Simulation summary

Q: What does PBE+D3(BJ) give for VPtS2Se2 (C2/m) (+3% strain along [001], no Poisson relaxation)?
A: The density of states N(E) averaged over approximately EF ± 0.2 eV is 0.396 states/eV per atom, the spin polarisation near the Fermi level is 62.23 %, the maximum atom-resolved spin moment is 1.139 μ_B, the strain energy per atom is 6.904 meV atom⁻¹ and the applied uniaxial stress (σ > 0 for tension) is 3.794 GPa.

Q: What does DFT-PBEsol give for GeBi2Se2Te2 (I-4m2) (under an applied pressure of 8 GPa)?
A: The calculated band gap Eg is 0.00 eV.

Q: What does GLLB-SC give for an isolated sheet of Ga4Se3S?
A: The calculated Eg (direct) is 3.426 eV.

Q: What does DFT-PBE give for InAl2GaO6 (R3) (remark: without LO-TO splitting)?
A: The highest Γ-point phonon frequency is 671 cm⁻¹.